DFT results

Compound & Symmetry & System & Theory & Result \\
\hline
rhombohedral Li₂Hg₂PSb & R3m & -0.5% axial strain in the [11̄00] direction & PBEsol & lowest optical phonon at the zone centre (negative if imaginary) 28.53 cm⁻¹ \\
monoclinic ordered PbSe₀.₈Te₀.₂ & C2/m & +0.75% axial strain in the [001] direction & HISS & calculated smallest direct gap 0.976 eV; energy relative to the unstrained cell 0.262 meV/atom; uniaxial stress, positive in tension 0.379 GPa \\